Compound & Symmetry & System & Theory & Remark & Result \\
\hline
Ta5N6 & P63/mcm & Pd on Ta's site, the lowest of the inequivalent sites & PBEsol on r2SCAN geometries & not checked against measurements & Pd impurity formation energy, referenced to bulk Pd and bulk Ta 3.77 eV \\
a-InGaZnO$_{4}$ with 6.9 surface OH sites per nm² & - & band of the antisymmetric C-H stretch of CH3 bonded to C (mixed with the antisymmetric C-H stretch of CH2 bonded to C and Zn; 3 modes per cell) at the reacting site before the step O-H* + O-ZnEt* → (O)2Zn* + C2H6 (earlier: ZnEt2 binds at O-H and loses Et as C2H6), cell area 1.2 nm² & r2SCAN+rVV10 & such values missed their lab check in r2SCAN+rVV10; one small patch, and a learned potential made the glass & mean harmonic wavenumber weighted by IR intensity 3063 1/cm; anharmonic wavenumber ν̃_anh (Morse approximation) 2930 1/cm; harmonic frequency with H replaced by D 2268 1/cm \\
zinc-blende SiGe & F-43m & B on Ge's site next to P on Si's site, an ordered alloy, charge 0, C3v symmetry, local vibrational mode: the highest of 5, 2-fold degenerate & DFT-r2SCAN & - & ω$_{harm}$ 582 1/cm; harmonic wavenumber for a supercell of 64 lattice sites with single-k-point sampling 593 1/cm; ω$_{harm}$ (defect B: ¹¹B → ¹⁰B) 605 1/cm \\
adsorbed CF$_{3}$ on Rh(100) & - & - & optB88-vdW//rev-vdW-DF2 & the same calculation in rev-vdW-DF2 missed its lab check & formation energy E$_{f}$ with respect to gaseous HF, CH$_{4}$ and H$_{2}$ 1.94 eV \\
polar orthorhombic (Pca21) ZrO$_{2}$ with Ca on 6.25% of the cation sites and Ta on 12.5% of the cation sites & - & stress-free, one Zr$_{26}$Ta$_{4}$Ca$_{2}$O$_{64}$ SQS, homogeneous ferroelectric reversal along the tetragonal-mediated path & HSE06 on r2SCAN+rVV10 geometries & - & calculated energy band gap (at the transition state) 5.39 eV \\
α-quartz silicon(IV) oxide & - & $\mathrm{As_{Si}}$-$\mathrm{Zr_{Si}}$ complex, charge 0, spin 1/2, about C1 symmetry, nucleus: O with 1 As at 1.72 Å and 1 Zr at 1.98 Å, 1.72 Å from the atom with the most spin & r2SCAN on HSE06 geometries & this charge is never the stable one; in a test radical the isotropic part was over 25% off the all-electron value & isotropic ¹⁷O HFCC -7.89 MHz; axial component of the ¹⁷O hyperfine tensor, (A∥ − A$_{iso}$)/2 -5.38 MHz \\
gas-phase dissociative ionization e⁻ + Ti(NMe2) → Ti + NMe2⁺ (rearranged) + 2 e⁻ & - & - & ωB97M-V//ωB97X-D3(BJ) & not checked against measurements; a ground state's spin is unsure & thermochemical threshold at 0 K 8.44 eV \\
WO$_{3}$(C$_{2}$H$_{3}$NO$_{2}$)²⁻ (aq) & - & distorted trigonal bipyramidal, singlet, ligand bound by 1 O on N and 1 carbonyl O; ligand, in any protonation state: acetohydroxamate & ωB97M-V/SMD//B3LYP-D4 with no outer waters & - & highest occupied molecular orbital (HOMO) energy -8.293 eV; LUMO level (possibly a diffuse orbital) 1.082 eV; ΔE$_{solv}$ (continuum model) -872.7 kJ/mol; dipole moment in the center-of-mass frame 6.15 D \\
ordered PbZr$_{0.5}$Ti$_{0.5}$O$_{3}$ & R3m & point defect $\mathrm{Be_{Ti}}$ & DFT-r2SCAN & - & N$_{unpaired}$ (q = -1) 1; N$_{unpaired}$ (q = -2) 0.0 \\
HfO2 & Pca21 & Al on Hf's site next to N on O's site, charge +3, spin 1/2, on the O site with 3 Hf at a mean 2.10 Å, about C1 symmetry, nucleus: O with 1 N at 1.35 Å and 2 Hf at 2.21 to 2.29 Å, 1.35 Å from the atom with the most spin & DFT-HSE06 & the electron may be partly the host's own & smallest-magnitude principal value of the ¹⁷O hyperfine tensor 8.47 MHz; principal component of A(¹⁷O) with the second-largest magnitude 10.4 MHz; ¹⁷O HFC principal value A$_{ii}$ (greatest in magnitude) -56.5 MHz; core spin-polarisation contribution to A$_{iso}$(¹⁷O) 15.7 MHz \\
the reaction SiIOC(CH3)(CHC(CH3)(O))* → acac* + SiI* on Sc/Si-terminated ScSi(010) (axes c < a < b) & - & acac: acetylacetonate & optB88-vdW//rev-vdW-DF2 & not checked against measurements & energy of reaction with all species adsorbed separately -0.73 eV \\
H interstitial near the amorphous HfO$_{2}$/amorphous In$_{2}$O$_{3}$ interface & - & d = 3.2 Å from interface 1 into a-In$_{2}$O$_{3}$, bonding: 1 O (q = +1), 1 In (q = -1), E$_{F}$ = VBM of a-In$_{2}$O$_{3}$, reference: molecular H$_{2}$ & DFT-r2SCAN & one site in one model; includes a wider rearrangement of the stack; not checked against measurements & formation energy for a defect charge of 0 3.09 eV \\
GaAs & F-43m & As on Ga's site at the As core of the Lomer edge dislocation, Burgers vector 1/2⟨110⟩, line along ⟨110⟩, glide plane (001), core structure: 5/7 ring, one defect per 16.0 Å of line & HSE06 on r2SCAN geometries & the same calculation in r2SCAN missed its lab check in Si; the crystal between the cell's cores is strongly sheared & defect–dislocation interaction energy, attraction counted as positive, Fermi energy 0.28 eV above the valence band edge 0.26 eV; defect–dislocation interaction energy, attraction counted as positive, Fermi energy 0.69 eV above the valence band edge 0.89 eV \\
HI* decomposition into H* and I* on the Si-terminated (10-12) surface of NbSi$_{2}$ precovered with 7.8 F atoms per nm² & - & surface cell area 1.53 nm² & harmonic transition-state theory on rev-vdW-DF2 & this method missed its lab check on clean surfaces' barriers; the surface itself rearranges; the layer rearranges into a lower form than its reference; the layer has a lower arrangement that the search missed; the barrier may be too high, as the path starts above the reactants' lowest state; counts from the reactant's rearranged layer; the top may be too high, as its layer is in a higher form than the reactant's & log10(k$_{1}$/s⁻¹), forward step, T = 200 °C 5.2; log10(k$_{1}$/s⁻¹), forward step, T = 300 °C 6.6; log10(k$_{1}$/s⁻¹), forward step, T = 400 °C 7.5 \\
isolated Mn adatom on Pt(111) under 3% biaxial tensile strain & - & - & r2SCAN+rVV10 & not checked against measurements; the slab's magnetism may be an artefact & adatom migration barrier for hopping in the most favourable direction 0.153 eV \\
amorphous In-Ga-O with In:Ga = 1:1 & - & In atom (with a share of the trapped electrons; neighbours O at 2.11, 2.12, 2.25 and 2.26 Å; nearest metal Ga at 2.67 Å; 3.15 Å from the defect) at interstitial H (charge -1; as a hydroxyl; nearest metals Ga at 2.3 Å, Ga at 2.5 Å, In at 2.5 Å, In at 3.2 Å and In at 3.2 Å) & DFT-r2SCAN & such values missed their lab check, which had only other elements; a learned potential made the glass; metals trap two of the electrons, and in HSE06 such forms are almost never as stable as charge +1; includes a lasting rearrangement of the glass & ¹¹⁵In NQCC (C_Q) 337 MHz; asymmetry η$_{Q}$ of the quadrupole coupling tensor 0.28 \\
adsorbate-free Ti (0001) facet & - & surface Ti atom (bonded to H and 9 Ti, and to N of the adsorbate; 0.1 Å above the adsorbate-free surface's top heavy atom) beside the adsorbed product of the step NH3 → NH2* + H* (NH3 dissociates at a bond to H), surface coverage 0.84 nm⁻² & PBEsol ΔSCF on r2SCAN+rVV10 geometries & its lab check passed, but had no case like this; the product may have lower forms & Ti 2p3/2 binding energy (referenced to the Fermi level, calibrated to one measured line) 453.85 eV; Ti 2p3/2 binding energy shift relative to the substrate peak 0.11 eV \\
wurtzite beryllium monoxide & P6$_{3}$mc & point defect $\mathrm{Ce_{Be}}$, using elemental reference phases for the atomic chemical potentials & DFT-HSE06 & a hybrid suits this metal reservoir poorly; not checked against measurements & formation energy at the VBM for charge state -2 24.15 eV; formation energy at the VBM for charge state -3 32.98 eV \\
Br$_{2}$-induced oxidation in water of the Ga–Sb linkage in a Ga(OH)$_{2}$(H$_{2}$O)–SbH$_{2}$ cluster representing GaSb & - & with 3 extra water molecules treated explicitly, 1 mol L⁻¹ etchant, oxidation via a multistep mechanism & PBE0-D3(BJ)/SMD//B3LYP-D4 & this method missed its lab check; no saddle was found, so a constrained structure stands in for it; includes the metal's uptake of water; the metal may hold too few waters & Gibbs energy at 25 °C of the second transition state, where the antimony–bromine bond forms, referenced to infinitely separated reactants -176.1 kJ/mol \\
bixbyite In2O3 & Ia-3 & F on O's site next to Zn on In's site, charge +1, spin 1/2, on the In site with 6 O at a mean 2.19 Å, about C1 symmetry, nucleus: Zn with 5 O at 2.04 to 2.12 Å, part of the defect, 2.06 Å from the atom with the most spin & DFT-HSE06 & the isotropic part lacks core polarization & a$_{iso}$(⁶⁷Zn) -61.0 MHz; b(⁶⁷Zn) (hyperfine convention A∥ = a + 2b) -4.30 MHz \\
MoSi$_{2}$ (moly disilicide) & I4/mmm & point defect $\mathrm{Si_{i}}$ & RPBE & the same calculation in r2SCAN missed its lab check on diffusion in compounds & migration barrier in the basal plane 0.33 eV \\
otherwise clean InP(110) surface & - & reaction C2H5* + H* → C2H6(g) (recombinative desorption) at two top atoms that face each other across a trough (In-C2H5 and P-H), 1.47 nm² surface cell & ωB97M-V//r2SCAN+rVV10 & not checked against measurements & energy change of reaction, final state = separated products -0.46 eV; reaction energy ΔE before by-product desorption, products adsorbed -0.79 eV; product desorption energy 0.33 eV \\
RuF5 adsorbed on Ru/Si-terminated CsCl-type RuSi(110) precovered with 14.4 Si per nm² & - & 0.97 nm² cell & rev-vdW-DF2 & an adsorbed state may be short-lived; it may split as it lands & q$_{Bader}$(ads) -2.71 e; adsorbate-induced work function change 1.71 eV; highest-frequency harmonic mode of the adsorbate 571 1/cm \\
HCl + Al(OH)$_{2}$(NHAlF(OH)(H$_{2}$O))(H$_{2}$O) → Al(OH)$_{2}$(NH$_{2}$)(H$_{2}$O) + AlFCl(OH)(H$_{2}$O) in aqueous solution & - & undissociated solutes at 1 mol L⁻¹ in pure water, no explicit solvent molecules & ωB97M-V/SMD//B3LYP-D4 & checked against only a few measurements & ΔG of reaction (25 °C) -68.1 kJ/mol; reaction energy (electronic, no ZPE or thermal corrections) -59.8 kJ/mol \\
niobium (110) surface, bare before adsorption, with 4.3 × 10¹⁴ Br atoms/cm² adsorbed & - & reaction Br(g) → Br(surface), 0.92 nm² surface cell & RPBE//r2SCAN+rVV10 & r2SCAN+rVV10 missed its lab check & mean energy change of the reaction on going from zero to this coverage -3.79 eV \\
O vacancy with 2 added H atoms near the amorphous La$_{2}$O$_{3}$/amorphous SiO$_{2}$ interface & - & 1.8 Å deep in a-La$_{2}$O$_{3}$, measured from interface 1 & DFT-HSE06 & one site in one model; the defect moves or rebonds away from this site; a lower structure may be missing; includes a wider rearrangement of the stack; not checked against measurements & total binding energy with respect to 2 isolated H atoms (positive = stable), with the charge state held at +2 4.87 eV \\
cubic boron monoarsenide & F-43m & point defect $\mathrm{Cu_{i}}$, q = +1 & HSE06 (partly with r2SCAN force constants) + T-matrix & not checked against measurements & first (lowest) phonon-scattering resonance frequency, from phase shifts, whether sharp or broad 3.5 THz \\
CH$_{3}$CH$_{2}$I* on Ir(111) bearing 2.5 pre-adsorbed N,N′-dimethylacetamidinate (Me-amd) ligands per nm² & - & 1.61 nm² cell, Me-amd: N,N'-dimethylacetamidinate & RPBE//rev-vdW-DF2 & the same calculation in rev-vdW-DF2 missed its lab check on clean surfaces; the clean surface's cell may differ in width & shift in adsorption energy vs. the clean surface (positive if weaker) 0.61 eV \\
h-boron nitride & - & $\mathrm{B_{N}}$-$\mathrm{Si_{B}}$ complex, at the measured lattice, charge -1, atom: N with 2 B at 1.42 to 1.44 Å and 1 Si at 1.69 Å, 1.7 Å from the defect & PBEsol ΔSCF on r2SCAN geometries & such values missed their lab check & N 1s core-level binding energy shift from the defect-free crystal -1.16 eV \\
Ge(100)-(2×1), with one F on each dimer atom & - & etch step (*Ge)2(*GeF)GeF + NH3(g) → (*Ge)2(*GeF)Ge(NH2) + HF(g) (NH3 replacing F), 1.28 nm² cell & transition-state theory on HSE06-D3(BJ)//r2SCAN+rVV10 & r2SCAN+rVV10 missed its lab check on barriers; a lower path may exist; the products lie above the transition state & log10(r/s⁻¹) for barrier crossing per vacant site from the gas at 1 Torr and 600 °C 4.0; log₁₀[k(25 °C)/s⁻¹] for reaction from the adsorbed complex 7.3; log₁₀[k(250 °C)/s⁻¹] for reaction from the adsorbed complex 9.4; log₁₀[k(600 °C)/s⁻¹] for reaction from the adsorbed complex 10.5 \\
CdSe (cadmium(II) selenide) & P6$_{3}$mc & wurtzite phase, under uniaxial tensile stress in the [2-1-10] direction & DFT-r2SCAN & - & dilatation at 15% applied strain in tension -0.1 %; dilatation at 17.5% applied strain in tension -1.1 %; dilatation at 20% applied strain in tension -2.5 %; dilatation at 21.4% applied strain in tension -3.5 %; dilatation at 22% applied strain in tension -4.0 %; dilatation at 22.5% applied strain in tension -4.4 % \\
product complex of the gas-phase protolysis Ru(acac)3 + HI → Ru(acac)2I + Hacac & - & doublet; Hacac: acetylacetone (enol), acac: acetylacetonate & ωB97M-V//ωB97X-D3(BJ) & not checked against measurements & enthalpy change from the free reactants at 298 K -53.3 kJ/mol \\